First-principles data

formula & space group & system & functional & remark & result \\
\hline
La2Pd3NiGa2 & P3m1 & neutral Ni-on-Ga antisite (next to 3 Ni and 3 Pd), 32-atom cell, from the pure elements & r²SCAN & - & formation energy 1.17 eV \\
Ag$_{2}$Ba$_{2}$F$_{2}$SeTe & P4mm & S dopant on a Se site ($\mathrm{S_{Se}}$), 1 in 4 & DFT-LDA & - & calculated max. energy gap near E$_{F}$ 1.155 eV; calculated HOMO-LUMO gap 1.155 eV \\
Pd$_{2}$Sc$_{3}$Zn & P4/mmm & - & r²SCAN & - & ΔH$_{f}$ -0.77 eV/atom \\
BeGeN2 & Pna21 & (100) surface, 12.9 Å film & r2SCAN+rVV10 & doubtful: the cell isn't fully relaxed & E$_{vac}$ − E$_{VBM}$ 5.73 eV \\
(101)-oriented Ag$_{2}$HgI$_{4}$ surface & I-42m & 5.7 Å film & r²SCAN & - & E$_{vac}$ − E$_{VBM}$ 6.15 eV \\
(110)-oriented Co$_{2}$Fe$_{3}$Ni$_{3}$ surface & P4mm & 6.9 Å film & r²SCAN & - & calculated energy band gap 0.00 eV \\
KFeFCl2 & P4/mmm & - & GGA-PBEsol & - & calculated max. energy gap near E$_{F}$ 1.443 eV; calculated HOMO-LUMO gap 0.382 eV \\
Ga$_{4}$NP$_{2}$Sb & P3m1 & neutral Ga vacancy ($\mathrm{V_{Ga}}$) (next to 3 P), 32-atom cell, from the pure elements & DFT-LDA & doubtful: it includes the strain energy of another functional's geometry & formation energy 1.08 eV \\